Calculated properties

formula  space group  theory  result
Tb3Co3Ga  Cmcm  r²SCAN  mean Bader charge on terbium atoms 1.30 e; mean Bader charge on cobalt atoms -1.07 e; mean Bader charge on gallium atoms -0.69 e
Pt3Ge2  Pnma  r²SCAN  mean Bader charge on platinum atoms -0.47 e; mean Bader charge on germanium atoms 0.71 e
AsCaCdPSr  Cmc21  r²SCAN+rVV10  mean Bader charge on strontium atoms 1.45 e; mean Bader charge on calcium atoms 1.40 e; mean Bader charge on cadmium atoms 0.29 e; mean Bader charge on arsenic atoms -1.49 e; mean Bader charge on phosphorus atoms -1.65 e
CsCuF6Mg  Imma  r²SCAN  mean Bader charge on cesium atoms 0.95 e; mean Bader charge on copper atoms 1.78 e; mean Bader charge on magnesium atoms 1.80 e; mean Bader charge on fluorine atoms -0.75 e
Br3CaCs  I4/mcm  r²SCAN+rVV10  mean Bader charge on cesium atoms 0.87 e; mean Bader charge on calcium atoms 1.56 e; mean Bader charge on bromine atoms -0.81 e
C12H12N2O2S2Zn  Fdd2  r²SCAN+rVV10  mean Bader charge on nitrogen atoms -1.32 e; mean Bader charge on hydrogen atoms 0.08 e; mean Bader charge on zinc atoms 1.12 e; mean Bader charge on carbon atoms 0.29 e; mean Bader charge on oxygen atoms -1.25 e; mean Bader charge on sulfur atoms -0.24 e
NiO4P  Pnma  r²SCAN+U  mean Bader charge on nickel atoms 1.55 e; mean Bader charge on phosphorus atoms 3.86 e; mean Bader charge on oxygen atoms -1.35 e
Cs2Cu2Se4U  C2/m  r²SCAN+rVV10  mean Bader charge on cesium atoms 0.77 e; mean Bader charge on copper atoms 0.37 e; mean Bader charge on uranium atoms 1.93 e; mean Bader charge on selenium atoms -1.05 e